{"formula": "0.25 ML O(hcp)/Ru(0001)-(2×2)", "case": "reacted trisilylamine (split into H4NSi3 (on O and Ru) and 5 × H (on Ru)), at a coverage of 0.99/nm²", "xc": "r²SCAN on r²SCAN+rVV10 geometries", "remark": "other products may be lower", "work function with the adsorbate present [eV]": 4.90}